First-principles data

Calculations on CdCo2AsP (space group I4mm) with MACE-MPA-0 (machine-learned potential) yield an E_f of -0.18 eV/atom.
With optB86b-vdW, we obtain for Hf2NbMn3 (space group R-3m) an E_f of -0.19 eV/atom.
Calculations on ordered Mg0.25Cd0.75S0.75Se0.25 (space group Pmmm) ((100) plane strained biaxially by +1.5%) with PBEsol yield a volume per atom of 20.3 Å^3/atom.
With HSE06, we obtain for Cd3Al2P4 (space group C2/c) a calculated band gap E_g of 1.83 eV.
Calculations on V2Ru3Ir3 (space group R-3m) with optB88-vdW yield a volume per atom of 14.0 Å^3/atom.
With HISS, we obtain for Ir2Co3PtAl2 (space group Pmmm) ((001) plane strained biaxially by -0.5%) a density of states N(E) averaged over approximately E_F ± 0.2 eV of 0.223 states/eV per atom, a degree of spin polarisation around E_F of -19.59 % and a max. atomic spin moment m_s of 2.188 μB.
With r²SCAN, we obtain for Hf3Fe (space group Cmcm) ((001) plane strained biaxially by +2%) a volume per atom of 19.4 Å^3/atom.
With PBEsol, we obtain for Sr5LaN4 (space group C2/m) (+1% biaxial strain in the (100) plane) (remark: doubtful: the average over energy may be far from the value at the Fermi level itself, and can even change the other way) a density of states N(E) averaged over approximately E_F ± 0.2 eV of 0.304 states/eV per atom.